formula & space group & case & functional & remark & magnetic moment per atom [μB/atom] \\
\hline
(101̄0)-oriented AgMnSe₂ surface & No. 164 & film 13.0 angstroms in thickness & optB88-vdW & - & 1.0 \\
PbFe₂SnO₆ & No. 31 & - & MS-B86bl & not the ground state & 0.7 \\